Relaxed structures from a DFT study of these cases:
- an O vacancy with added Cl near the interface of orthorhombic Hf0.5Zr0.5O2(100) on amorphous Al2O3
- an O vacancy near the interface of orthorhombic Hf0.5Zr0.5O2(100) on amorphous Al2O3

They can include metastable forms and reference structures, such as a clean host or a free molecule. Learned potentials proposed many of the starting structures, and made any amorphous part.

A periodic cell (Al54ClHf25O180Zr25, net moment 1 μB), relaxed in HSE06:
285
Lattice="11.3069 0 0 0.0483 11.343 0 0 0 24.4208" pbc="T T T"
O 7.119 3.977 0.036
O 6.211 1.607 0.085
O 3.62 8.179 0.108
O 7.519 8.691 0.096
O 4.496 10.774 0.084
O 1.4 3.4 0.18
O 4.703 4.502 0.214
O 8.636 6.115 0.174
O 10.077 10.078 0.385
O 8.979 2.193 0.48
O 11.143 6.473 0.509
O 1.829 11.001 0.491
Zr 6.42 11.124 0.939
Zr 4.153 6.39 1.04
Zr 1.928 1.642 1.134
Zr 8.87 4.258 1.148
Zr 11.111 8.325 1.23
Hf 5.549 3.058 1.449
Hf 1.084 5.081 1.411
Hf 9.879 0.63 1.542
Hf 7.558 7.229 1.492
Hf 3.26 9.743 1.456
O 3.792 1.849 1.792
O 8.165 10.976 1.944
O 10.656 4.078 2.07
O 1.547 8.641 2.068
O 5.931 6.207 2.222
O 9.454 7.941 2.406
O 0.427 1.162 2.478
O 7.315 3.436 2.541
O 2.805 5.668 2.507
O 5.098 10.239 2.453
O 6.066 1.241 2.69
O 3.864 8.031 2.734
O 1.633 3.429 2.788
O 8.371 5.691 2.794
O 10.565 10.311 2.864
O 0.393 6.459 3.076
O 7.111 8.575 3.081
O 2.662 10.992 3.086
O 9.412 1.809 3.185
O 4.893 3.979 3.193
Zr 4.364 0.66 3.713
Zr 8.801 9.677 3.694
Zr 11.159 2.92 3.769
Zr 2.127 7.457 3.78
Zr 6.596 5.157 3.85
Hf 7.577 1.871 4.053
Hf 3.09 4.115 4.1
Hf 9.898 6.401 4.06
Hf 5.345 8.683 4.079
Hf 0.822 10.927 4.086
O 3.219 2.06 4.618
O 7.76 11.156 4.602
O 10.048 4.38 4.655
O 5.481 6.653 4.692
O 1.003 8.899 4.655
O 0.181 1.316 5.105
O 2.442 5.86 5.103
O 9.248 8.135 5.071
O 4.718 10.423 5.093
O 6.968 3.565 5.155
O 5.838 1.328 5.354
O 1.346 3.582 5.408
O 8.123 5.862 5.373
O 3.593 8.153 5.4
O 10.43 10.399 5.43
O 8.89 2.078 5.784
O 4.392 4.35 5.81
O 11.173 6.621 5.788
O 6.668 8.901 5.766
O 2.134 11.134 5.805
Zr 1.994 1.819 6.394
Zr 8.774 4.122 6.389
Zr 4.265 6.399 6.399
Zr 11.054 8.665 6.395
Zr 6.537 10.933 6.376
Hf 10.005 0.655 6.686
Hf 5.525 2.91 6.718
Hf 1.002 5.194 6.704
Hf 7.791 7.468 6.694
Hf 3.275 9.739 6.751
O 8.366 10.857 7.248
O 3.812 1.797 7.295
O 10.604 4.09 7.297
O 6.104 6.335 7.25
O 1.556 8.638 7.339
O 0.477 1.162 7.704
O 7.29 3.456 7.714
O 2.764 5.715 7.676
O 9.561 7.979 7.734
O 5.068 10.26 7.75
O 6.182 1.193 8.006
O 1.638 3.444 8.04
O 8.475 5.714 7.981
O 10.693 10.228 8.023
O 3.921 8.004 8.055
O 9.445 1.87 8.415
O 7.199 8.578 8.416
O 4.953 4.051 8.453
O 0.435 6.367 8.461
O 2.701 10.903 8.459
Zr 4.436 0.612 9.043
Zr 11.134 2.938 9.006
Zr 6.668 5.212 9
Zr 2.183 7.394 9.036
Zr 8.889 9.734 9.039
Hf 3.167 4.036 9.33
Hf 9.913 6.416 9.336
Hf 0.84 10.928 9.27
Hf 7.654 1.913 9.356
Hf 5.436 8.589 9.437
O 7.863 11.247 9.844
O 3.232 2.025 9.938
O 5.467 6.564 9.872
O 10.14 4.417 10.036
O 1.229 8.942 10.096
O 2.615 5.774 10.201
O 0.202 1.302 10.259
O 7.122 3.653 10.281
O 9.371 8.152 10.39
O 4.675 10.344 10.422
O 8.129 5.929 10.554
O 10.405 10.449 10.6
O 5.779 1.453 10.675
O 1.333 3.588 10.697
O 3.659 8.019 10.806
O 6.877 8.94 10.965
O 11.175 6.661 11.146
O 2.069 11.14 11.112
O 8.909 2.032 11.152
O 4.418 4.21 11.22
Zr 1.861 1.751 11.514
Zr 8.619 4.16 11.645
Zr 11.074 8.761 11.641
Zr 6.646 10.955 11.555
Zr 4.152 6.178 11.727
Hf 3.05 9.626 11.846
Hf 0.697 5.053 11.924
Hf 7.901 7.424 11.974
Hf 10.022 0.604 12.148
Hf 5.308 2.679 12.285
O 5.987 6.788 12.393
O 10.409 4.07 12.695
O 2.277 5.928 12.677
O 8.566 10.652 12.718
O 3.381 1.981 12.812
O 1.591 8.448 12.81
O 0.382 1.615 12.912
O 7.117 3.351 12.967
O 8.394 5.694 13.106
O 9.709 8.075 13.11
Cl 5.254 9.556 13.107
O 11.247 10.31 13.066
O 6.039 0.896 13.224
O 9.437 1.88 13.911
O 1.313 3.85 13.874
O 4.02 6.917 13.897
O 7.455 8.17 13.915
O 2.923 10.29 13.885
Al 10.956 2.913 13.96
O 4.356 3.881 14.096
Al 2.105 6.989 14.133
Al 5.777 7.463 14.095
Al 8.67 9.496 14.094
Al 2.861 2.953 14.223
Al 1.236 9.836 14.227
Al 7.937 2.65 14.351
O 0.272 6.315 14.48
Al 10.168 7.339 14.729
Al 6.342 0.304 14.849
Al 7.839 5.609 14.774
O 6.13 5.902 14.921
Al 4.404 5.344 15.08
Al 4.121 9.824 15.19
O 1.653 8.346 15.306
O 7.724 10.515 15.255
O 8.209 4.023 15.429
O 10.057 9.045 15.37
O 6.973 1.776 15.49
Al 0.889 4.883 15.46
O 2.573 5.639 15.452
O 2.268 2.134 15.567
O 10.818 3.735 15.63
O 5.269 8.422 15.57
O 0.808 10.926 15.647
O 8.981 6.552 15.773
O 5.008 11.247 15.824
Al 1.594 0.925 16.528
Al 10.986 9.967 16.589
Al 9.411 3.878 16.737
O 3.187 9.887 16.665
O 4.431 4.991 16.877
Al 2.146 8.58 17.01
Al 8.162 10.284 16.954
Al 6.128 8.119 17.091
Al 7.295 1.976 17.187
O 1.065 5.171 17.295
O 7.861 8.605 17.339
O 9.039 2.256 17.375
Al 2.852 5.599 17.446
O 9.763 10.867 17.416
O 6.666 6.448 17.508
Al 4.302 11.01 17.547
O 7.235 0.272 17.732
Al 8.562 6.839 17.691
O 0.392 1.319 17.783
O 3.038 7.324 17.781
O 0.655 9.141 17.816
O 2.758 0.672 17.85
O 6.396 3.22 17.856
Al 5.883 4.856 17.872
O 9.036 5.037 18.013
O 5.35 9.429 17.965
Al 10.035 1.098 18.337
O 10.296 7.141 18.317
Al 0.17 5.839 18.649
O 5.027 0.321 19.027
Al 1.597 1.081 19.179
O 3.078 5.312 19.284
Al 11.313 8.325 19.329
Al 6.851 0.117 19.447
O 1.19 6.999 19.511
Al 4.988 9.205 19.647
O 5.815 4.916 19.656
O 7.979 6.783 19.746
Al 3.037 7.209 19.741
O 10.197 2.144 19.823
O 1.655 2.832 19.754
O 3.205 9.188 19.838
O 8.827 0.209 19.902
O 10.838 4.75 19.866
O 4.98 7.463 19.855
Al 9.031 5.138 19.995
O 0.498 11.171 19.978
Al 3.033 3.868 20.247
O 9.799 8.905 20.16
O 8.085 3.714 20.322
Al 6.292 6.428 20.322
O 6.821 1.624 20.36
O 4.426 2.82 20.351
O 6.407 10.037 20.365
O 2.719 0.53 20.508
Al 4.388 1.073 20.467
Al 0.084 3.212 20.453
Al 6.248 3.372 20.472
Al 8.593 2.008 20.635
Al 2.038 10.224 20.747
Al 10.236 10.581 20.671
O 0.794 8.945 20.983
Al 8.887 7.69 21.165
O 9.292 5.993 21.608
O 3.027 7.167 21.799
O 2.494 4.296 21.935
O 4.969 0.297 21.97
O 7.728 8.714 22.039
O 6.392 6.257 22.065
Al 6.296 10.31 22.118
O 0.218 2.757 22.151
O 6.217 3.52 22.283
O 8.732 2.07 22.402
O 0.457 6.359 22.448
Al 0.258 8.112 22.421
O 2.772 10.088 22.413
O 10.259 10.583 22.418
O 5.279 8.892 22.534
Al 2.116 5.905 22.641
Al 3.58 8.545 22.798
Al 1.79 2.987 22.933
O 9.856 7.998 22.906
Al 3.613 0.13 23.122
Al 6.577 7.784 23.098
Al 10.056 6.005 23.308
O 2.733 1.609 23.391
Al 7.29 2.51 23.389
Al 10.179 2.474 23.427
Al 6.051 4.988 23.395
Al 8.831 9.584 23.412
O 7.413 10.876 23.386
O 10.042 4.229 23.787
O 0.805 8.948 23.833
Al 0.231 10.682 23.819
O 11.135 1.095 24.235
O 5.928 6.689 24.325
O 2.426 5.835 24.365

A periodic cell (Al54ClHf25O180Zr25, charge -1), relaxed in HSE06:
285
Lattice="11.3069 0 0 0.0483 11.343 0 0 0 24.4208" pbc="T T T"
O 6.203 1.609 0.091
O 7.11 3.98 0.05
O 3.619 8.185 0.113
O 7.525 8.68 0.093
O 4.488 10.776 0.089
O 1.395 3.406 0.173
O 4.695 4.502 0.216
O 8.63 6.114 0.176
O 10.071 10.081 0.387
O 8.955 2.192 0.469
O 11.135 6.473 0.507
O 1.817 11.006 0.504
Zr 4.148 6.395 1.049
Zr 6.405 11.132 0.955
Zr 1.913 1.654 1.14
Zr 8.862 4.26 1.154
Zr 11.099 8.324 1.231
Hf 1.078 5.082 1.415
Hf 5.538 3.059 1.457
Hf 7.55 7.229 1.501
Hf 3.248 9.747 1.465
Hf 9.865 0.632 1.552
O 3.78 1.843 1.79
O 8.153 10.973 1.948
O 10.649 4.068 2.065
O 1.539 8.629 2.06
O 5.924 6.199 2.224
O 9.447 7.941 2.41
O 0.415 1.162 2.485
O 2.797 5.667 2.511
O 5.086 10.242 2.462
O 7.303 3.434 2.552
O 6.052 1.241 2.696
O 3.856 8.029 2.736
O 1.626 3.424 2.775
O 8.361 5.688 2.791
O 10.549 10.32 2.868
O 0.383 6.446 3.076
O 7.098 8.571 3.088
O 2.647 10.974 3.11
O 9.392 1.806 3.189
O 4.878 3.973 3.198
Zr 4.351 0.656 3.73
Zr 8.786 9.686 3.713
Zr 11.151 2.914 3.775
Zr 2.117 7.458 3.785
Zr 6.588 5.145 3.86
Hf 7.557 1.867 4.077
Hf 3.075 4.11 4.108
Hf 9.887 6.392 4.063
Hf 5.335 8.681 4.097
Hf 0.801 10.923 4.104
O 3.188 2.047 4.613
O 10.021 4.367 4.646
O 0.962 8.889 4.633
O 7.73 11.15 4.612
O 5.46 6.64 4.694
O 0.152 1.309 5.113
O 2.425 5.861 5.106
O 9.223 8.126 5.071
O 4.694 10.42 5.108
O 6.938 3.559 5.171
O 5.81 1.324 5.362
O 1.32 3.579 5.38
O 8.108 5.85 5.368
O 3.576 8.158 5.394
O 10.394 10.392 5.428
O 8.854 2.064 5.799
O 4.349 4.324 5.824
O 11.141 6.607 5.784
O 6.639 8.89 5.784
O 2.1 11.115 5.85
Zr 1.966 1.821 6.403
Zr 8.758 4.113 6.407
Zr 4.246 6.389 6.405
Zr 11.019 8.653 6.392
Zr 6.492 10.942 6.422
Hf 9.965 0.641 6.715
Hf 0.975 5.177 6.703
Hf 7.779 7.446 6.692
Hf 5.478 2.88 6.762
Hf 3.266 9.727 6.765
O 6.088 6.31 7.248
O 3.767 1.732 7.294
O 10.591 4.047 7.28
O 1.544 8.614 7.272
O 8.314 10.846 7.271
O 0.465 1.125 7.715
O 7.266 3.455 7.729
O 2.746 5.702 7.684
O 9.541 7.961 7.739
O 5.032 10.246 7.78
O 6.146 1.199 8.031
O 1.631 3.439 7.999
O 8.462 5.7 7.985
O 3.921 7.984 8.017
O 10.606 10.211 8.003
O 9.434 1.847 8.434
O 0.421 6.295 8.441
O 7.183 8.531 8.411
O 4.927 4.054 8.468
O 2.664 10.777 8.637
Zr 11.164 2.911 9.03
Zr 6.65 5.213 9.015
Zr 2.148 7.414 9.012
Zr 8.842 9.666 9.085
Zr 4.326 0.594 9.186
Hf 7.623 1.938 9.335
Hf 3.114 4.099 9.33
Hf 0.723 10.837 9.28
Hf 9.932 6.392 9.363
Hf 5.426 8.58 9.408
O 7.796 11.256 9.832
O 3.209 2.118 9.873
O 5.432 6.584 9.876
O 0.909 8.776 9.851
O 10.1 4.37 10.011
O 2.583 5.832 10.225
O 0.199 1.27 10.262
O 7.1 3.656 10.293
O 9.395 8.109 10.393
O 4.943 10.316 10.453
O 1.348 3.556 10.648
O 8.113 5.919 10.556
O 10.273 10.445 10.605
O 5.817 1.448 10.7
O 3.583 8.177 10.726
O 7.006 8.99 10.938
O 8.861 1.984 11.176
O 4.435 4.299 11.242
O 11.157 6.6 11.178
O 1.466 10.749 11.332
Zr 2.007 1.468 11.435
Zr 6.77 11.024 11.535
Zr 8.63 4.151 11.647
Zr 4.123 6.292 11.711
Zr 11.16 8.788 11.654
Hf 3.233 9.948 11.774
Hf 0.751 4.999 11.901
Hf 7.947 7.438 11.971
Hf 10.126 0.629 12.143
Hf 5.288 2.754 12.279
O 5.988 6.877 12.363
O 10.427 4.048 12.669
O 2.28 5.965 12.679
O 8.481 10.704 12.68
O 3.385 2.067 12.791
O 0.461 1.608 12.912
O 1.54 8.491 12.853
O 7.117 3.368 12.977
O 8.406 5.691 13.101
O 9.731 8.083 13.096
O 6.105 0.892 13.188
Cl 5.368 9.639 13.151
O 11.038 10.302 13.227
O 9.478 1.885 13.901
Al 11.007 2.909 13.941
O 1.314 3.908 13.885
O 4.036 6.96 13.879
O 7.505 8.192 13.913
O 2.954 10.353 13.859
Al 8.775 9.533 14.049
O 4.369 3.901 14.107
Al 2.091 7.055 14.107
Al 5.809 7.494 14.08
Al 2.847 2.995 14.193
Al 1.243 9.857 14.176
Al 7.967 2.644 14.333
O 0.282 6.36 14.528
Al 10.159 7.346 14.728
Al 6.383 0.296 14.828
Al 7.843 5.604 14.762
O 6.14 5.926 14.9
Al 4.406 5.381 15.063
Al 4.125 9.85 15.18
O 7.793 10.535 15.229
O 1.705 8.394 15.312
O 8.216 4.019 15.421
O 10.057 9.021 15.421
O 7.001 1.772 15.473
O 2.274 2.16 15.542
Al 0.898 4.918 15.457
O 2.59 5.679 15.456
O 10.834 3.752 15.624
O 5.286 8.446 15.559
O 0.845 10.935 15.644
O 8.981 6.539 15.774
O 5.045 11.259 15.816
Al 1.621 0.946 16.509
Al 11.027 9.966 16.578
Al 9.426 3.891 16.719
O 3.22 9.912 16.673
O 4.451 5.014 16.868
Al 8.213 10.283 16.927
Al 2.179 8.603 17.01
Al 6.149 8.134 17.078
Al 7.317 1.975 17.169
O 1.085 5.177 17.299
O 7.879 8.614 17.337
O 9.061 2.264 17.362
Al 2.87 5.617 17.43
O 9.807 10.873 17.418
O 6.68 6.459 17.503
Al 4.337 11.034 17.536
O 7.273 0.267 17.721
Al 8.578 6.842 17.67
O 2.791 0.704 17.835
O 0.424 1.337 17.776
O 6.416 3.223 17.834
O 3.053 7.338 17.793
O 0.685 9.148 17.824
Al 5.901 4.86 17.859
O 9.043 5.039 18.01
O 5.369 9.433 17.968
Al 10.066 1.114 18.31
O 10.309 7.141 18.319
Al 0.187 5.841 18.649
O 5.058 0.342 19.012
Al 1.626 1.087 19.167
O 3.093 5.317 19.282
Al 11.327 8.327 19.326
Al 6.878 0.114 19.437
O 1.199 6.999 19.523
O 5.837 4.913 19.648
Al 4.999 9.2 19.643
O 7.987 6.785 19.749
Al 3.047 7.21 19.739
O 10.205 2.135 19.814
O 1.669 2.833 19.761
O 3.219 9.189 19.845
O 8.826 0.201 19.921
O 10.848 4.747 19.861
O 4.989 7.461 19.864
Al 9.04 5.141 19.987
O 0.518 11.182 19.98
Al 3.044 3.876 20.246
O 9.814 8.906 20.162
O 8.101 3.713 20.323
Al 6.303 6.426 20.321
O 6.828 1.626 20.354
O 4.439 2.828 20.358
Al 0.09 3.207 20.446
O 6.407 10.045 20.366
O 2.748 0.528 20.492
Al 4.418 1.079 20.461
Al 6.265 3.375 20.48
Al 8.601 2.001 20.631
Al 2.051 10.23 20.746
Al 10.252 10.586 20.67
O 0.804 8.954 20.985
Al 8.894 7.692 21.161
O 9.302 5.995 21.605
O 3.034 7.172 21.808
O 2.499 4.302 21.936
O 4.979 0.304 21.974
O 7.731 8.715 22.036
O 0.218 2.759 22.148
O 6.396 6.253 22.067
Al 6.302 10.313 22.119
O 6.235 3.518 22.291
O 8.738 2.067 22.399
Al 0.26 8.12 22.422
O 2.778 10.096 22.416
O 10.269 10.586 22.418
O 0.46 6.366 22.451
O 5.285 8.895 22.541
Al 2.119 5.911 22.645
Al 3.585 8.552 22.804
Al 1.792 2.991 22.929
O 9.857 8.001 22.908
Al 3.621 0.138 23.121
Al 6.581 7.781 23.099
Al 10.055 6.007 23.31
O 2.728 1.61 23.388
Al 7.308 2.506 23.41
Al 10.178 2.477 23.426
Al 6.049 4.986 23.401
Al 8.83 9.585 23.415
O 7.414 10.875 23.395
O 10.034 4.23 23.787
O 0.803 8.954 23.836
Al 0.228 10.688 23.828
O 11.126 1.103 24.244
O 5.92 6.69 24.326
O 2.422 5.84 24.37

A periodic cell (Al54ClHf25O180Zr25, charge -1), relaxed in HSE06:
285
Lattice="11.3069 0 0 0.0483 11.343 0 0 0 24.4208" pbc="T T T"
O 6.187 1.6 0.089
O 7.097 3.968 0.07
O 3.611 8.17 0.12
O 7.546 8.645 0.082
O 4.473 10.77 0.092
O 1.371 3.383 0.168
O 4.685 4.492 0.215
O 8.619 6.094 0.166
O 10.068 10.057 0.394
O 8.93 2.179 0.465
O 11.122 6.447 0.502
O 1.796 10.99 0.508
Zr 6.388 11.129 0.955
Zr 1.898 1.632 1.139
Zr 4.135 6.382 1.055
Zr 8.855 4.251 1.156
Zr 11.09 8.292 1.238
Hf 1.068 5.062 1.416
Hf 5.526 3.052 1.458
Hf 7.543 7.212 1.5
Hf 3.234 9.737 1.462
Hf 9.85 0.615 1.551
O 3.764 1.837 1.789
O 8.137 10.958 1.951
O 10.638 4.053 2.061
O 1.519 8.635 2.074
O 5.913 6.184 2.217
O 9.429 7.933 2.413
O 0.397 1.15 2.481
O 2.78 5.658 2.515
O 5.068 10.234 2.459
O 7.291 3.428 2.556
O 6.04 1.231 2.685
O 3.836 8.021 2.73
O 1.608 3.413 2.779
O 8.35 5.679 2.787
O 10.523 10.316 2.876
O 0.361 6.453 3.062
O 7.077 8.563 3.076
O 2.626 10.977 3.096
O 9.377 1.799 3.179
O 4.862 3.966 3.198
Zr 4.33 0.661 3.72
Zr 8.766 9.671 3.705
Zr 11.135 2.9 3.78
Zr 2.09 7.465 3.789
Zr 6.569 5.145 3.859
Hf 7.546 1.867 4.069
Hf 3.054 4.107 4.108
Hf 9.875 6.386 4.068
Hf 5.311 8.68 4.085
Hf 0.784 10.918 4.1
O 3.173 2.047 4.615
O 10.019 4.361 4.644
O 7.713 11.142 4.62
O 5.445 6.649 4.679
O 0.942 8.894 4.657
O 0.131 1.302 5.107
O 2.394 5.858 5.098
O 9.197 8.117 5.069
O 4.672 10.421 5.094
O 6.924 3.555 5.159
O 5.784 1.332 5.334
O 1.313 3.573 5.4
O 8.102 5.827 5.357
O 3.541 8.153 5.371
O 10.352 10.388 5.438
O 8.835 2.048 5.787
O 4.326 4.335 5.811
O 11.121 6.618 5.784
O 6.622 8.895 5.774
O 2.081 11.133 5.816
Zr 1.952 1.816 6.415
Zr 8.748 4.091 6.408
Zr 4.212 6.401 6.396
Zr 10.957 8.671 6.429
Zr 6.481 10.945 6.372
Hf 9.96 0.622 6.74
Hf 5.474 2.913 6.726
Hf 0.955 5.191 6.702
Hf 7.742 7.419 6.665
Hf 3.206 9.729 6.742
O 6.061 6.238 7.184
O 3.786 1.755 7.303
O 10.589 4.059 7.268
O 1.489 8.655 7.315
O 8.254 10.855 7.333
O 0.439 1.141 7.687
O 7.238 3.479 7.706
O 2.715 5.718 7.668
O 9.464 7.994 7.744
O 4.988 10.228 7.736
O 6.192 1.21 7.955
O 1.613 3.426 8.039
O 8.448 5.709 7.981
O 3.889 8 7.993
O 10.57 10.238 8.04
O 9.404 1.931 8.373
O 0.37 6.367 8.417
O 7.084 8.378 8.401
O 4.901 4.036 8.472
O 2.68 10.817 8.532
Zr 11.097 2.938 9.014
Zr 6.606 5.278 8.995
Zr 2.133 7.392 8.984
Zr 4.492 0.545 9.051
Zr 8.527 9.684 9.117
Hf 7.622 2.002 9.328
Hf 9.87 6.488 9.341
Hf 0.767 10.771 9.258
Hf 3.125 3.967 9.369
Hf 5.369 8.747 9.407
O 5.363 6.609 9.834
O 0.968 8.784 9.944
O 3.244 1.958 9.959
O 10.139 4.493 9.969
O 8.215 0.132 10.161
O 0.166 1.223 10.197
O 7.105 3.722 10.242
O 2.457 5.729 10.206
O 9.341 8.191 10.443
O 5.828 1.472 10.585
O 8.075 6.016 10.566
O 1.31 3.482 10.675
O 3.498 8.086 10.672
O 4.602 10.405 10.695
O 10.528 10.435 10.747
O 6.955 8.978 10.94
O 9.004 2.275 11.067
O 4.345 4.237 11.237
O 11.126 6.667 11.187
O 1.975 10.894 11.272
Zr 1.827 1.567 11.443
Zr 6.667 10.989 11.375
Zr 8.639 4.257 11.611
Zr 4.096 6.287 11.598
Zr 11.056 8.742 11.652
Hf 0.798 5.074 11.821
Hf 9.929 0.723 11.936
Hf 7.855 7.423 12.095
Hf 3.236 9.559 12.06
Hf 5.267 2.685 12.258
O 5.896 6.818 12.336
O 10.483 4.191 12.608
O 3.329 1.883 12.734
O 2.323 5.952 12.708
O 8.516 10.785 12.657
O 0.325 1.654 12.829
O 7.037 3.416 12.883
O 1.458 8.576 12.871
O 6.066 0.925 13.115
O 8.399 5.669 13.099
O 9.618 8.178 13.226
Cl 5.636 9.692 13.308
O 3.824 7.658 13.44
O 10.977 10.355 13.384
O 9.37 2.067 13.817
Al 10.92 3.007 13.87
O 1.338 3.86 13.871
Al 9.302 9.892 14.029
O 2.971 10.341 13.976
Al 2.79 2.819 14.13
O 4.352 3.627 14.134
Al 2.13 7.12 14.086
Al 5.563 7.416 14.064
O 7.35 7.659 14.159
Al 7.863 2.804 14.302
Al 1.231 9.877 14.288
O 0.335 6.423 14.528
Al 6.472 0.247 14.726
Al 7.676 5.887 14.738
O 5.822 5.797 14.817
Al 10.166 7.367 14.81
Al 4.153 9.809 15.235
O 7.99 10.545 15.179
Al 4.394 4.938 15.259
O 7.014 1.757 15.407
O 8.032 4.191 15.385
Al 0.952 4.943 15.395
O 2.745 5.707 15.361
O 1.748 8.4 15.361
O 10.784 3.884 15.544
O 10.197 9.032 15.53
O 2.295 2.111 15.554
O 5.145 8.321 15.596
O 0.878 10.938 15.736
O 9.046 6.491 15.842
O 5.172 11.179 15.821
Al 1.706 0.919 16.559
Al 9.333 4.053 16.589
O 3.249 9.934 16.727
Al 11.115 9.964 16.719
Al 8.286 10.265 16.908
O 4.411 4.769 17.018
Al 6.153 8.105 17.043
Al 7.367 1.945 17.102
Al 2.257 8.579 17.058
O 9.109 2.341 17.193
O 1.164 5.183 17.249
O 7.89 8.601 17.317
O 6.67 6.414 17.412
Al 2.917 5.583 17.536
O 9.865 10.908 17.478
Al 4.417 11.033 17.54
O 7.371 0.261 17.726
Al 8.595 6.841 17.692
O 0.515 1.364 17.792
O 6.487 3.172 17.823
O 3.124 7.299 17.826
O 2.871 0.717 17.872
Al 5.971 4.798 17.884
O 0.775 9.123 17.913
O 8.992 5.038 18.026
O 5.406 9.4 17.967
Al 10.133 1.249 18.14
O 10.351 7.11 18.327
Al 0.225 5.801 18.626
O 5.13 0.339 18.994
Al 1.691 1.058 19.209
O 3.115 5.291 19.353
Al 0.069 8.275 19.375
Al 6.931 0.08 19.454
O 1.236 6.934 19.528
Al 5.019 9.158 19.638
O 10.169 2.058 19.747
O 5.9 4.89 19.653
O 7.988 6.794 19.72
O 1.678 2.795 19.799
O 10.858 4.678 19.799
Al 3.075 7.182 19.804
O 5.01 7.423 19.88
O 3.244 9.149 19.862
Al 9.051 5.101 19.961
O 0.571 11.166 20.03
O 8.738 0.12 20.102
O 9.856 8.885 20.161
O 8.133 3.666 20.339
Al 3.05 3.836 20.294
Al 6.331 6.409 20.34
O 6.8 1.609 20.369
O 4.46 2.817 20.376
Al 0.062 3.136 20.415
O 6.394 10.016 20.368
O 2.825 0.489 20.503
Al 4.501 1.062 20.46
Al 6.291 3.357 20.511
Al 8.585 1.929 20.649
Al 10.257 10.582 20.674
Al 2.079 10.203 20.762
O 0.853 8.896 20.997
Al 8.911 7.683 21.147
O 9.325 5.978 21.562
O 3.059 7.136 21.824
O 5.014 0.286 21.991
O 2.493 4.27 21.965
O 7.745 8.704 22.027
O 0.188 2.721 22.126
O 6.436 6.232 22.078
Al 6.328 10.287 22.12
O 6.249 3.511 22.309
O 8.733 2.038 22.409
O 0.465 6.345 22.45
Al 0.264 8.102 22.437
O 2.793 10.069 22.428
O 10.308 10.541 22.425
O 5.304 8.874 22.555
Al 2.119 5.884 22.658
Al 3.606 8.531 22.814
Al 1.76 2.956 22.925
O 9.858 7.967 22.903
Al 3.634 0.128 23.105
Al 6.602 7.763 23.104
Al 10.052 5.986 23.297
O 2.708 1.581 23.381
Al 7.318 2.491 23.435
Al 10.165 2.457 23.428
Al 6.05 4.976 23.417
Al 8.841 9.564 23.418
O 7.424 10.85 23.413
O 10.021 4.211 23.776
Al 0.231 10.664 23.841
O 0.803 8.924 23.856
O 11.108 1.085 24.247
O 5.907 6.679 24.322
O 2.411 5.824 24.382
